Computed values

SevenNet-l3i5 (machine-learned potential) gives ZnLa2O4 (space group I4/mmm, no. 139) a volume of 14.1 Å³ per atom.